hexagonal As₅La₃Sc in No. 193 | PBE | volumetric mass density: 6.42 g/cm³ | energy relative to competing phases: 58 meV/atom | E_coh per atom: 4.82 eV/atom | DOS at E_F: 0.29 per eV per atom